{"compound": "3-fold coordinated V_O with a neighboring Sn atom in HfO2 for Δμ(O) = −3 eV", "method": "hybrid DFT (HSE06)", "depth of the first electron [eV]": 2.30, "relaxation energy of the first electron [eV]": 1.68, "optical depth of the first electron [eV]": 3.98, "binding energy [eV]": 0.417}
{"compound": "V_O3 (threefold site) adjacent to Nb and Sr in ZrO2 with Δμ(O) = −1 eV", "method": "r²SCAN (Freysoldt)", "depth of the first electron [eV]": 1.23, "correlation energy U [eV]": 0.405, "binding energy [eV]": 2.02}